DFT results

## Rb$_3$GdMgHfO$_6$ [P-6c2]
r2SCANh results
calculated band gap: 5.02 eV